Simulation summary

DFT-PBEsol predicts that copper-site cadmium in khatyrkite (Al2Cu) (25% Cd) has a N(E) within ~0.4 eV of E_F of 0.310 states/eV per atom.
DFT (r2SCAN) gives antimony-site lead in Ti6CSb in R-3 (1 in 4) a N(E) within ~0.4 eV of E_F of 0.727 states/eV per atom.